{"formula": "Li1 Na1 Te2 Zn1", "sg": "P3m1, No. 156", "xc": "PBE0", "calculated energy band gap [eV]": 2.39}
{"formula": "magnesium sulfate", "sg": "I41/amd, No. 141", "case": "(100) face, 9.9 Å thick film", "xc": "r2SCAN", "calculated energy band gap [eV]": 6.27}
{"formula": "Cs1 Na2 Rb1 Se2", "sg": "P4mm, No. 99", "xc": "HSE06", "calculated energy band gap [eV]": 2.89}
{"formula": "Cd1 H1 K2 Sb1", "sg": "P21/m, No. 11", "case": "(100) face, 7.1 Å thick film", "xc": "HSE06", "calculated energy band gap [eV]": 1.22}
{"formula": "Hg1 Mg1 S2", "sg": "Cm, No. 8", "xc": "HISS", "calculated energy band gap [eV]": 2.83}
{"formula": "Cu2 Hg1 Sn1 Te4", "sg": "Fmm2, No. 42", "xc": "HSE06", "calculated energy band gap [eV]": 0.37}
{"formula": "K1 P1 Zn1", "case": "(11-20)-oriented slab, ~8 Å thick, outermost K replaced by Na", "xc": "N12-SX", "calculated energy band gap [eV]": 2.36}
{"formula": "Ge1 Pt2 Y1", "sg": "Pnma, No. 62", "case": "(110) face, 7.6 Å thick film", "xc": "HSE06", "calculated energy band gap [eV]": 0.00}
{"formula": "Au3 In3 Sn2", "case": "(110)-oriented slab, approximately 10 Å in thickness, {110}-oriented in the parent tetragonal frame, silver in place of the outermost indium", "xc": "HSE06", "calculated energy band gap [eV]": 0.00}
{"formula": "magnesium telluride", "sg": "P42/mnm, No. 136", "case": "(100) face, 11.6 Å thick film", "xc": "HSEsol", "calculated energy band gap [eV]": 3.35, "experiment": "bulk MgTe (phase not stated): band gap = 3.5 eV (approximate value)"}
{"formula": "Ir3Se2Te4", "sg": "C2/m", "xc": "LDA", "calculated energy band gap [eV]": 0.00}
{"formula": "IrAsTe", "sg": "P21/c", "case": "(010) surface, 12.3 Å film", "xc": "HSE06", "calculated energy band gap [eV]": 0.50}